Simulation summary

hexagonal NbN (space group P63mc)
functional: r2SCAN+rVV10
average DOS within approximately ±0.2 eV of the Fermi level: 0.260 states/eV per atom
mean Fermi speed: 3.472 10⁵ m/s

trigonal HfZr2N3 (space group P-3m1)
functional: optB88-vdW
average DOS within approximately ±0.2 eV of the Fermi level: 0.301 states/eV per atom

rhombohedral WTiC2 (space group R-3m)
functional: DFT-PBE
average DOS within approximately ±0.2 eV of the Fermi level: 0.326 states/eV per atom
mean Fermi speed: 5.793 10⁵ m/s

orthorhombic Fe2PtPd (space group Cmmm), pressurized to 4 GPa
functional: DFT (LDA)
average DOS within approximately ±0.2 eV of the Fermi level: 0.659 states/eV per atom
mean Fermi speed: 4.295 10⁵ m/s
spin polarization ratio near the Fermi energy: -41.33 %
max. atomic spin moment m_s: 2.828 μ_B